Calculated properties

We ran HSE06 hybrid DFT on intermetallic SrTiPt2Ga [I-4m2] ((001) in-plane biaxial strain of -1.5%, no out-of-plane cell relaxation) and found that its DOS within ~0.2 eV of E_F is 0.728 states/eV per atom, its strain energy is 6.564 meV/atom and its average in-plane stress (tensile positive) is -3.513 GPa.
We ran EV93 on intermetallic TaNi6Sn [P4/mmm] (-2% isotropic strain within the (110) plane) and found that its DOS within ~0.2 eV of E_F is 0.553 states/eV per atom.
We ran vdW-DF3-opt1 on intermetallic AgLaZnIn2 [I4mm] (lattice parameters set to MgLaZnIn2 values) and found that its DOS within ~0.2 eV of E_F is 0.521 states/eV per atom.
When YScC [P2/m] (+2.4% uniaxial strain along [010], other dimensions held) is calculated with DFT (PBEsol), the DOS within ~0.2 eV of E_F is 0.949 states/eV per atom, the strain energy is 5.875 meV/atom and the uniaxial stress σ (positive in tension) is 3.713 GPa.
We ran r2SCAN meta-GGA on intermetallic Mo3Sn [P4/mmm] (lattice parameters set to Ta3Sn values) and found that its DOS within ~0.2 eV of E_F is 1.023 states/eV per atom, its average Fermi velocity is 3.596 10⁵ m/s, its direction-averaged Drude plasma frequency is 4.997 eV, its basal-plane Drude plasma energy ħω_p is 5.078 eV, its Drude plasma energy ħω_p along the c axis is 4.832 eV and its ρ_0λ averaged over transport directions is 8.588 10⁻¹⁶ Ω m².
When TaSi2 [P4/nmm] (on the lattice of TaGe2) is calculated with mBEEF, the DOS within ~0.2 eV of E_F is 0.391 states/eV per atom.
When TiPtAl [P63/mmc] (+2.4% uniaxial strain along [11-20], other dimensions held) is calculated with DFT (PBEsol), the DOS within ~0.2 eV of E_F is 0.679 states/eV per atom, the strain energy is 7.990 meV/atom and the uniaxial stress σ (positive in tension) is 6.856 GPa.
When intermetallic LuTi2Mn3 [P4/mmm] is calculated with r2SCAN meta-GGA (remark: doubtful), the DOS within ~0.2 eV of E_F is 1.005 states/eV per atom, the spin polarisation near the Fermi level is -37.88 % and the maximum site-projected spin moment is 3.515 μ_B.
We ran HSE12s on VWRhPt [Pmmm] and found that its DOS within ~0.2 eV of E_F is 0.387 states/eV per atom and its average Fermi velocity is 7.280 10⁵ m/s.
We ran r2SCAN meta-GGA on intermetallic ScNb2Mn3 [P4/mmm] (4 GPa) (remark: doubtful: the cells may be in different spin or electronic states, so their differences needn't come from the stated change) and found that its DOS within ~0.2 eV of E_F is 0.960 states/eV per atom, its spin polarisation near the Fermi level is -35.62 % and its maximum site-projected spin moment is 3.206 μ_B.
We ran DFT (PBEsol) on intermetallic HfMnPtRh [F-43m] and found that its DOS within ~0.2 eV of E_F is 0.789 states/eV per atom, its average Fermi velocity is 4.475 10⁵ m/s, its spin polarisation near the Fermi level is -18.91 % and its maximum site-projected spin moment is 3.886 μ_B.
When intermetallic Sc4AuAg3 [P4/mmm] is calculated with DFT-LDA, the DOS within ~0.2 eV of E_F is 0.834 states/eV per atom.
When Mn2GeSe4 [Cmmm] (lattice parameters set to Mn2SnSe4 values) is calculated with r2SCAN meta-GGA, the DOS within ~0.2 eV of E_F is 0.169 states/eV per atom and the maximum site-projected spin moment is 4.448 μ_B.
We ran r2SCAN meta-GGA on calcium ruthenium phosphide (CaRu2P2) [I4/mmm] and found that its DOS within ~0.2 eV of E_F is 0.255 states/eV per atom.
When Hf4N [Cmmm] (on the lattice of Ti4N) is calculated with r2SCAN meta-GGA, the DOS within ~0.2 eV of E_F is 0.432 states/eV per atom.
When Nb4N5 [I4/m] (+1.6% biaxial strain in the (001) plane) is calculated with HSE06 hybrid DFT, the DOS within ~0.2 eV of E_F is 0.175 states/eV per atom, the strain energy is 10.43 meV/atom and the average in-plane stress (tensile positive) is 9.006 GPa.